First-principles data

Ba2ZnAl2 in Immm, (010) surface, 10.3 Å film by HISS+SOC -> density of states within about 0.2 eV of the Fermi level 0.728 states/eV per atom